Calculated properties

initially unpassivated ruthenium (10-10) surface with chlorine adsorbed to an areal density of 4.4 atoms/nm², surface unit cell of 0.92 nm² by r2SCAN+rVV10 (remark: from a provisional projection; its electronic state is in doubt; r2SCAN+rVV10's magnetism here may be an artefact) -> ⟨ICOHP⟩ of intact Ru–Ru back bonds, before modification, surface Ru sites taking up 1 added Cl -1.64 eV, ICOHP_avg,after of retained Ru–Ru back bonds for surface Ru coordinated by 1 added Cl -1.56 eV